| crystal | space group | method | energy of mixing from TiO2 and HfO2 in the P42/mnm structure [meV/atom] |
|---|---|---|---|
| ordered Hf0.5Ti0.5O2 | I41md, no. 109 | r2SCAN+D3(BJ)-ATM | 23.10 |